GaAlSb2 [Cm] (Cm order with 39% unlike pairs) was studied in PET-MAD-S 1.6 (machine-learned potential), where its atomic volume equals 29.2 Å3/atom.

Within PET-OMAD-S (machine-learned potential), ZnCuTi₂Si₄ [P4̄m2] (biaxial ε∥ = +2.4%, (110) plane) is found to have an atomic volume of 14.0 Å3/atom.